First-principles data

| crystal | method | energy released on binding SO2 [kJ/mol] | energy released on binding CO2 [kJ/mol] | pore limiting diameter [Å] | porosity [%] |
|---|---|---|---|---|---|
| tetrazine-pillared Ni[Pt(CN)4] framework at a strain of +0.4% | The DFT code (rVV10) | 73.0 | 41.7 | 3.9 | 53.1 |